According to r²SCAN+rVV10, the etch step *Ga + *OH + HF(g) + H2O(g) → *Ga-F + H2O(g) + H2O(g) (HF turning OH into H2O, with H2O as the proton's relay, with its F going to Ga) on amorphous InGaZnO4 with 6.9 OH per nm² (1.16 nm² cell) (remark: one patch of a glass that a learned potential made; the surface is metastable, as it has a lower form) has a Ga-F distance in the product between the atoms that were meant to bond of 3.71 Å.